First-principles data

Task: estimate the LAK on r²SCAN geometries result for a Ga atom (bonded to 4 O at 1.81 to 1.90 Å) (the higher in coupling of 2 such) in amorphous InGaZnO4 with a low mass density of 4.75 g cm⁻³ (pristine structure from quench run 8) (remark: such values missed their lab check; a learned potential made the glass).
Answer: NQCC C_Q for Ga-71 26.0 MHz